Simulation summary

Within r²SCAN+rVV10, LaW2As5 (P-1) is found to have a density of 8.69 g/cm3, a decomposition energy (negative if stable) of 103 meV/atom, an atomization energy per atom of 4.98 eV per atom and an electronic density of states at the Fermi level N(EF) of 0.49 per eV per atom. Within r²SCAN, Cu2Fe2TeSe3 (C2) is found to have a density of 5.61 g/cm3, a decomposition energy (negative if stable) of 48 meV/atom and an atomization energy per atom of 3.65 eV per atom. Within r²SCAN, GeSe₂S (P3₂21, No. 154) is found to have a density of 3.13 g/cm3, a decomposition energy (negative if stable) of 73 meV/atom and an atomization energy per atom of 3.16 eV per atom. Within r²SCAN+rVV10, the lead indium gallium telluride Pb₂InGaTe₅ (P3m1, No. 156) is found to have a density of 6.52 g/cm3, a decomposition energy (negative if stable) of 72 meV/atom, an atomization energy per atom of 3.08 eV per atom and an electronic density of states at the Fermi level N(EF) of 0.02 per eV per atom. Within r²SCAN+rVV10, Cu₃Nb₂N₃S (Cmcm, No. 63) is found to have a density of 7.18 g/cm3, a decomposition energy (negative if stable) of 285 meV/atom, an atomization energy per atom of 5.29 eV per atom and an electronic density of states at the Fermi level N(EF) of 0.27 per eV per atom. In experiments on SrCu2O2 (I41/amd), the density is 5.54 g/cm³ (single crystal, X-ray density, X-ray diffraction). Within r²SCAN, the strontium copper oxide SrCu₂O₂ (I4₁/amd, No. 141) is found to have a density of 5.61 g/cm3 and an atomization energy per atom of 4.58 eV per atom. Within r²SCAN, the Na-Ti-Hg compound NaTiHg (Cmcm, No. 63) is found to have a density of 6.91 g/cm3, a decomposition energy (negative if stable) of 183 meV/atom, an atomization energy per atom of 2.08 eV per atom and an electronic density of states at the Fermi level N(EF) of 0.47 per eV per atom. the zinc chromium sulfide Zn₂CrS₄ (C2/m, No. 12) was studied in r²SCAN+rVV10, where its density equals 3.91 g/cm3, its decomposition energy (negative if stable) equals 176 meV/atom and its atomization energy per atom equals 3.56 eV per atom.